First-principles data

| crystal | system | functional | remark | average barium Born charge along a [e] | mean Born charge of barium in the b direction [e] | avg. Ba Born effective charge (BEC, cc component) [e] | average potassium Born charge along a [e] | mean Born charge of potassium in the b direction [e] | avg. K Born effective charge (BEC, cc component) [e] |
|---|---|---|---|---|---|---|---|---|---|
| perovskite BaTiO3 with 4 K for Ba and 4 Nb for Ti in 8 formula units | one quasi-random cell, stress-free, space group Cc, pseudocubic axes a ≤ b ≤ c | PBEsol on r²SCAN+rVV10 geometries | not checked against measurements | 2.76 | 2.72 | 2.72 | 1.17 | 1.20 | 1.20 |